[PET-OMat-S (machine-learned potential)] TiNiPdSiGe (Imm2): ΔE_mix vs. I4mm TiNi₂SiGe and I4mm TiPd₂SiGe = 22.83 meV/atom